Computed values

Formula	Space group	Method	Heat of formation [eV/atom]
Y3IrNi2Al3	P-62m, hexagonal	OFR2	-0.70